We ran r2SCAN on HfSi2 (Cmcm) (C49 structure, axes c < a < b, in tension along [010], other stresses relaxed) and found that its min. Hf-Si distance at max. stress (neighbors defined at zero strain) is 2.79 Å, its largest separation of initially neighbouring hafnium and silicon atoms at the highest stress reached is 3.41 Å, its shortest interatomic distance d(Si–Si) at the highest stress for pairs that were neighbours before straining is 2.4 Å and its longest Si–Si bond length at peak stress (bonds as defined in the unstrained crystal) is 2.48 Å.